{"formula": "KFe2(PO4)2", "sg": "P21/c", "xc": "HSE06", "theoretical direct band gap [eV]": 1.74}
{"formula": "In5La6Sb", "sg": "Immm, No. 71", "xc": "r²SCAN", "elastic modulus c11 [GPa]": 81.7, "elastic modulus c12 [GPa]": 50.5, "elastic modulus c13 [GPa]": 19.0, "elastic modulus c22 [GPa]": 76.1, "elastic modulus c23 [GPa]": 44.6, "elastic modulus c33 [GPa]": 77.0}